DFT results

- PtAuNi2Si2 [P3m1, No. 156], ε_biax = -1.5% in the (0001) plane, all other strains zero: DFT (LDA) average nearest-neighbour interatomic distance 2.287 Å, shortest center-to-vertex distance in the Ni coordination polyhedron 2.163 Å, longest Ni bond length in the first coordination shell 2.874 Å
- Mo2Se3Te [P3m1, No. 156], ε_biax = -3% in the (0001) plane, all other strains zero: PBE+D3(BJ) average nearest-neighbour interatomic distance 2.543 Å, shortest center-to-vertex distance in the Mo coordination polyhedron 2.507 Å, longest Mo bond length in the first coordination shell 2.691 Å
- Zr3TiS8, nanosheet, lattice fixed to that of HfZr3S8: DFT-PBE average nearest-neighbour interatomic distance 2.515 Å, vertical distance between the top and bottom atoms 2.893 Å, mean distance d_avg of the 6 nearest atoms from the Ti site 2.477 Å
- In3GaTe2Se2 [P3m1, No. 156], uniaxial strain ∥ [1-100]: +2%, transverse dimensions constant: r2SCAN+D3(BJ) average nearest-neighbour interatomic distance 2.684 Å, shortest center-to-vertex distance in the In coordination polyhedron 2.607 Å, longest In bond length in the first coordination shell 2.814 Å
- RuCoNiSi6 [P3m1, No. 156], uniaxial strain ∥ [1-100]: +2%, transverse dimensions constant: DFT-PBEsol average nearest-neighbour interatomic distance 2.328 Å, shortest center-to-vertex distance in the Co coordination polyhedron 2.267 Å, longest Co bond length in the first coordination shell 2.376 Å
- Mg6AuAg [P4/mmm], on the lattice of Mg6AuCu: DFT-PBEsol average nearest-neighbour interatomic distance 2.944 Å, mean distance d_avg of the 12 nearest atoms from the Ag site 2.989 Å
- Li2Pd2PtSN8 [C2/m, No. 12], [010], [001] shear strain component = +0.75%: DFT-PBE average nearest-neighbour interatomic distance 1.898 Å, shortest center-to-vertex distance in the Pd coordination polyhedron 2.048 Å, longest Pd bond length in the first coordination shell 2.091 Å
- GaNbC2 [P63mc, No. 186], lattice fixed to that of GaVC2: DFT-PBEsol average nearest-neighbour interatomic distance 1.965 Å, mean distance d_avg of the 4 nearest atoms from the Nb site 1.983 Å
- VMoN2 [R-3m, No. 166], lattice fixed to that of TiMoN2: DFT-PBEsol average nearest-neighbour interatomic distance 2.098 Å, mean distance d_avg of the 6 nearest atoms from the V site 2.072 Å
- CdGa2S4 [I-4, No. 82], lattice fixed to that of CdAl2S4: DFT (LDA) average nearest-neighbour interatomic distance 2.301 Å, mean distance d_avg of the 4 nearest atoms from the Ga site 2.269 Å
- GaAlBN3 [P3m1, No. 156], lattice fixed to that of InAlBN3: DFT-PBE average nearest-neighbour interatomic distance 1.810 Å, mean distance d_avg of the 4 nearest atoms from the Ga site 1.992 Å
- TiMoGe2 [P-6m2, No. 187], ε_biax = +2.4% in the (0001) plane, all other strains zero: DFT-r2SCAN average nearest-neighbour interatomic distance 2.655 Å, shortest center-to-vertex distance in the Ge coordination polyhedron 2.630 Å, longest Ge bond length in the first coordination shell 3.114 Å